First-principles data

Within r2SCAN meta-GGA, Ag3PdAl3 (I4mm) is found to have a density ρ of 7.638 g cm⁻³, a mean distance to the closest neighbouring atom of 2.658 Å, a lattice constant a of 3.316 Å, a c of 20.21 Å, an avg. distance from Ag to its 12 NNs of 2.902 Å and an avg. distance from Pd to its 12 NNs of 2.843 Å.

Within DFT-LDA, Li6AsO5I (F-43m) is found to have an average volume per atom of 11.7 Å³/atom.

Within PBE0, Ag2Cu2TiTe4 (I-42m) (remark: without LO-TO splitting) is found to have a highest-frequency Γ mode without LO–TO splitting of 278 cm-1.

Within r2SCAN meta-GGA, MgB2GeO6 (R-3) is found to have a reciprocal of the direction-averaged inverse hole effective mass of 1.444 m0, a shear modulus (VRH average) of 110.0 GPa, an E_Hill of 272.0 GPa, an elastic stiffness coefficient c11 of 422.6 GPa and an elastic stiffness coefficient c12 of 113.8 GPa.